WC run on HfSiC2 [R3m], (11-20) surface, 6.6 Å film finished: ionisation energy = 3.6 eV
DFT (PBEsol) run on GeSiCSn [P3m1, trigonal] finished: average DOS within approximately ±0.2 eV of the Fermi level = 0.077 states/eV per atom
DFT (PBE) run on Ga₂Al₂N₃As [Cm, monoclinic], (010) surface plane, 5.1 Å film finished: electron affinity χ = 4.1 eV
DFT (LDA) run on rock-salt ZrC [Fm-3m] finished: average DOS within approximately ±0.2 eV of the Fermi level = 0.156 states/eV per atom, avg. Fermi velocity v_F = 5.589 10⁵ m/s